Simulation summary

crystal & space group & system & functional & remark & result \\
\hline
ordered Ga₁.₅Al₀.₅O₃ & Cm & -3% biaxial strain in the (001) plane & GFN1-xTB (tight binding) & - & energy relative to the unstrained cell 16.62 meV/atom; mean in-plane stress, positive in tension -8.293 GPa \\
SiGeO4 & Cmmm & -2.25% biaxial strain in the (001) plane & PET-MAD-S 1.6+D3(BJ) (machine-learned potential) & - & energy relative to the unstrained cell 13.61 meV/atom; mean in-plane stress, positive in tension -12.01 GPa \\
PdPtCo₂O₄ & C2/m & +3% biaxial strain in the (100) plane, other dimensions held & PBEsol & doubtful & energy relative to the unstrained cell 25.64 meV/atom \\
IrNi₃Si₄ & Pm & +2% biaxial strain in the (100) plane, other dimensions held & MACE-MPA-0 (machine-learned potential) & - & energy relative to the unstrained cell 10.41 meV/atom; mean in-plane stress, positive in tension 6.192 GPa \\
C & - & two-dimensional crystal, +1.5% uniaxial strain along a shortest lattice vector & PBE & - & energy relative to the unstrained cell 5.306 meV/atom; uniaxial stress, positive in tension 4.976 N/m \\
alpha-Ga2O3 & R-3c & +2.4% uniaxial strain along [11-20] & PBEsol & - & energy relative to the unstrained cell 4.451 meV/atom; uniaxial stress, positive in tension 6.669 GPa \\
FeCoAl₂As₂ & R3̄m & -1% biaxial strain in the (11-20) plane & MACE-MPA-0 (machine-learned potential) & - & energy relative to the unstrained cell 1.214 meV/atom; mean in-plane stress, positive in tension -1.326 GPa \\
NiO & R3̄m & +3% biaxial strain in the (11-20) plane & PET-OMat-S (machine-learned potential) & - & energy relative to the unstrained cell 17.26 meV/atom; mean in-plane stress, positive in tension 9.738 GPa \\
B₂NP & Cm & -1.2% uniaxial strain along [001] & r²SCAN+rVV10 & - & energy relative to the unstrained cell 2.023 meV/atom; uniaxial stress, positive in tension -5.273 GPa \\
GeSi₂N₄ & Pm & -3% uniaxial strain along [001] & PET-OMAD-S+D3(BJ) (machine-learned potential) & - & energy relative to the unstrained cell 7.654 meV/atom; uniaxial stress, positive in tension -7.223 GPa \\
Mn₃Co₂Ni₇ & P2/m & +0.8% biaxial strain in the (001) plane & MACE-MPA-0 (machine-learned potential) & - & energy relative to the unstrained cell 1.664 meV/atom; mean in-plane stress, positive in tension 2.887 GPa \\
ordered NiGe₀.₅Si₀.₅ & P2₁/m & -2.4% uniaxial strain along [100] & CHGNet 0.3.0 (machine-learned potential) & - & energy relative to the unstrained cell 1.513 meV/atom; uniaxial stress, positive in tension -1.586 GPa \\
NaSbSeTe & - & sheet, +2.4% uniaxial strain along a shortest lattice vector, other dimensions held & SevenNet-l3i5 (machine-learned potential) & - & energy relative to the unstrained cell 2.563 meV/atom; uniaxial stress, positive in tension 1.411 N/m \\
Sr₃HfTi₂O₉ & P3̄m1 & +3% biaxial strain in the (0001) plane & MACE-MPA-0 (machine-learned potential) & - & energy relative to the unstrained cell 22.79 meV/atom; mean in-plane stress, positive in tension 9.184 GPa \\
GeBi2Te4 & - & sheet, +3% biaxial strain in its plane & PBE & - & energy relative to the unstrained cell 11.76 meV/atom; mean in-plane stress, positive in tension 2.603 N/m \\
NbW6 & Fmmm & -1% uniaxial strain along [100] & PBEsol & - & energy relative to the unstrained cell 2.173 meV/atom; uniaxial stress, positive in tension -4.280 GPa \\
GeSi2O6 & C222 & +3% uniaxial strain along [001] & PET-OMAD-S+D3(BJ) (machine-learned potential) & - & energy relative to the unstrained cell 3.055 meV/atom; uniaxial stress, positive in tension 2.355 GPa \\
MoSeTe & - & sheet, +3% biaxial strain in its plane & PET-OMat-S (machine-learned potential) & - & energy relative to the unstrained cell 17.14 meV/atom; mean in-plane stress, positive in tension 2.557 N/m \\
CrFeB2 & I41md & -1% uniaxial strain along [110] & SevenNet-l3i5 (machine-learned potential) & - & energy relative to the unstrained cell 1.021 meV/atom; uniaxial stress, positive in tension -3.971 GPa \\
PtNiAl₂ & Pmn2₁ & -3% biaxial strain in the (100) plane & SevenNet-0 (machine-learned potential) & - & energy relative to the unstrained cell 13.04 meV/atom; mean in-plane stress, positive in tension -5.277 GPa \\
Sn₄Ge₂Se₃Te₃ & P3m1 & +6.75% shear strain between [0001] and [11-20] & PBEsol & - & energy relative to the unstrained cell 15.25 meV/atom; shear stress 2.752 GPa \\
Ba₂SrTi₃O₉ & Pmm2 & -3.6% uniaxial strain along [001] & PBE & - & energy relative to the unstrained cell 4.319 meV/atom; uniaxial stress, positive in tension -3.106 GPa \\
Ru9Rh & P-6m2 & -2.4% biaxial strain in the (0001) plane & GFN1-xTB (tight binding) & - & energy relative to the unstrained cell 26.10 meV/atom; mean in-plane stress, positive in tension -13.15 GPa \\
MoSe₂ & - & two-dimensional crystal, +3% biaxial strain in its plane & GFN1-xTB (tight binding) & - & energy relative to the unstrained cell 16.68 meV/atom; mean in-plane stress, positive in tension 2.585 N/m \\
ordered Hf₀.₅Ti₀.₅O₂ & P2/c & +0.8% biaxial strain in the (001) plane & PET-OMat-S (machine-learned potential) & - & energy relative to the unstrained cell 1.516 meV/atom; mean in-plane stress, positive in tension 2.654 GPa \\
YScGaN₃ & P3m1 & -0.75% biaxial strain in the (0001) plane & PET-OMat-S+D3(BJ) (machine-learned potential) & - & energy relative to the unstrained cell 1.637 meV/atom; mean in-plane stress, positive in tension -3.124 GPa \\
LaYAl2O6 & I-42m & +2.4% biaxial strain in the (001) plane, other dimensions held & PBEsol & - & energy relative to the unstrained cell 15.01 meV/atom; mean in-plane stress, positive in tension 9.421 GPa \\
In₅AlN₄P₂ & Cm & +2.4% uniaxial strain along [100] & MACE-MPA-0+D3(BJ) (machine-learned potential) & - & energy relative to the unstrained cell 2.830 meV/atom; uniaxial stress, positive in tension 2.210 GPa \\
GeSb₂Se₂Te₂ & R3m & +1.6% biaxial strain in the (0001) plane & rev-vdW-DF2 & - & energy relative to the unstrained cell 3.365 meV/atom; mean in-plane stress, positive in tension 1.174 GPa \\
Ta₃Mo₅ & Pmmm & +3% biaxial strain in the (010) plane & PET-MAD-S 1.6 (machine-learned potential) & - & energy relative to the unstrained cell 26.46 meV/atom; mean in-plane stress, positive in tension 8.094 GPa \\
KLaSn₂O₆ & P4/mmm & +0.8% biaxial strain in the (001) plane & PBEsol & - & energy relative to the unstrained cell 1.522 meV/atom; mean in-plane stress, positive in tension 2.457 GPa \\
beta-Si3N4 & P63/m & +4.5% shear strain between [0001] and [11-20] & RPBE & - & energy relative to the unstrained cell 6.720 meV/atom; shear stress 4.424 GPa \\